Within DFT-r2SCAN, an ordered alloy with Ca on 1 of 8 Al sites in AlN (space group P63mc) (wurtzite structure, neutral Al7CaN8 cell of symmetry Cm) is found to have a mean lattice constant a (of the host's cell) of 3.181 Å, a mean lattice constant b (of the host's cell) of 3.17 Å, a mean lattice constant c (of the host's cell) of 5.100 Å, a mean cell angle β (of the host's cell) of 90.71 degrees, a mean cell angle γ (of the host's cell) of 119.88 degrees and a magnetic moment of Ca of 0.07 μB.